Q: What does HSE06@PBE give for RuIn3 (No. 136) (+1.5% [110] uniaxial strain) (remark: doubtful: the step to a band edge, which was taken from another method's bands, may not hold here)?
A: The calculated band gap is 0.49 eV.

Q: What does HSE06@PBE give for 4H-ZnS (+1.6% biaxial strain in (0001), no Poisson relaxation)?
A: The calculated band gap is 3.00 eV.
Experimentally, unstrained ZnS (4H, P63mc) has a band gap of 3.85 eV.

Task: estimate the PBE+D3(BJ) result for Nb2O5 (P21/m) (-2.4% uniaxial strain along [100]).
Answer: calculated band gap 2.62 eV
Measurements on unstrained Nb2O5 (amorphous) find a band gap of 3.4 eV.

Task: estimate the DFT-PBEsol result for TiNbN2 (No. 12) (-1.5% [010] uniaxial strain).
Answer: calculated band gap 0.00 eV